Within PBEsol, an Al<sub>Ti</sub> center in La<sub>2</sub>Ti<sub>2</sub>O<sub>7</sub> pyrochlore (1/8 substitution) (remark: doubtful: the moment doesn't fit the electron count, so bands are partly filled on this k-mesh) is found to have a net spin moment of the cell of 0.549 μB and a largest spin moment on one atom of 0.039 μB.
An As<sub>Se</sub> center (site 1 of 4) in orthorhombic W<sub>2</sub>MoReSe<sub>8</sub> (Pmm2, #25) (1/16 substitution) was studied in PET-OMat-S (machine-learned potential) (remark: doubtful: it includes the strain energy of another functional's geometry), where its substitution energy equals 1.14 eV.
monoclinic ordered PtGe<sub>0.5</sub>Si<sub>0.5</sub> (P2<sub>1</sub>/m, #11) was studied in LDA (remark: doubtful: it includes the strain energy of another functional's geometry), where its energy of formation equals -0.61 eV/atom.
The (100) surface of CsKH2F4 (I422) (11.9 Å film) was studied in PBE+D3(BJ) (remark: doubtful: the cells may differ in a second way, such as a distortion that only some of them made, so their differences needn't come from the stated change), where its calculated band gap equals 6.39 eV.
A 2D slab of monoclinic Ge<sub>5</sub>SiAsP<sub>5</sub> (Cm, #8) (1 monolayer) was studied in LDA (remark: doubtful), where its ionization energy equals 5.65 eV.
A slab cut parallel to the (101) plane of NiFe (~10 Å thick, outermost Fe replaced by Mn) was studied in LDA, where its density of states within about 0.2 eV of the Fermi level equals 1.050 states/eV per atom, its spin polarisation near the Fermi level equals -12.99 % and its largest spin moment on one atom equals 2.902 μB.
A 2D slab of hexagonal WSeTe (P6<sub>3</sub>mc, #186) (number of layers: 2) was studied in HSEsol, where its calculated band gap equals 1.26 eV.
A sheet of PbTiCl6 (R3) (1 layer) was studied in LDA, where its mean electron mass equals 3.40 m_e.
Within r2SCAN, trigonal InGaAlAs<sub>3</sub> (P3m1, #156) is found to have a calculated smallest direct gap of 0.623 eV.
Within rev-vdW-DF2, a sheet of SnGeS4 (I41/a) (3 layers) is found to have a cleavage energy of 0.37 J/m2.
Within PBE, trigonal Ge<sub>5</sub>Si<sub>2</sub>C (11-20) (P3m1, #156) (9.4 Å thick film) is found to have an electron affinity of 4.31 eV.
A neutral v<sub>Ga</sub> center in tetragonal InGa<sub>2</sub>Sb<sub>3</sub> (I-4m2, #119) (30-atom supercell, referenced to the pure elements) was studied in WC (remark: doubtful: it includes the strain energy of another functional's geometry), where its defect formation energy equals 1.87 eV.